DFT results

Al4CO4 in Cmc21, +0.5% uniaxial strain along [001] by HSE06@PBE => calculated E_gap 5.11 eV
La2Pt4InSn3 in P-4m2 by TASK (remark: doubtful) => DOS within ~0.2 eV of E_F 0.433 states/eV per atom
Ga4N2PAs in P3m1, P3m1 order with 10% unlike pairs by r2SCAN => E_form -0.26 eV atom⁻¹
1T-PtSe2 in P-3m1 by MN12-L => DOS within ~0.2 eV of E_F 0.061 states/eV per atom